Calculated properties

| Compound | Case | Functional | Remark | Gain of s electrons in the atom's sphere (relative to the same atom without the defect) |
|---|---|---|---|---|
| amorphous InGaO_x (In/Ga = 1/2) | Ga atom (with a share of the trapped electrons; neighbours O at 1.86, 1.93 and 2.12 Å; nearest metal In at 2.74 Å; 1.73 Å from the defect) at an O vacancy holding one H (charge -1; as H on metal; the missing O was bonded to 1 In and 2 Ga; nearest metals Ga at 1.7 Å, Ga at 1.9 Å, In at 2.2 Å, In at 3.2 Å and Ga at 3.5 Å) | r2SCAN | a learned potential made the glass; the structure isn't a minimum in HSE06; metals trap two of the electrons, and in HSE06 such forms are almost never as stable as charge +1 | 0.19 |